Calculated properties

TiBe16Si15As32 (space group I-4) / HSEsol / mean atomic volume: 18.6 Å³ per atom
Ga5AgBa4Se12 (space group No. 81) / HSE06 / mean atomic volume: 28.6 Å³ per atom
Co6ZrY (space group No. 160) / r2SCAN / mean atomic volume: 13.9 Å³ per atom
Ga2Sr3O6 (space group No. 1) / r2SCAN+rVV10 / mean atomic volume: 16.0 Å³ per atom
SnAgPr (space group No. 186) / r2SCAN / mean atomic volume: 25.8 Å³ per atom
WTaAgO6 (space group No. 46) / r2SCAN+rVV10 / mean atomic volume: 15.3 Å³ per atom
Nb5C4 (space group No. 87) / r2SCAN / mean atomic volume: 12.3 Å³ per atom
MgZr2O5 (space group Cmcm) / HSE06 / mean atomic volume: 13.4 Å³ per atom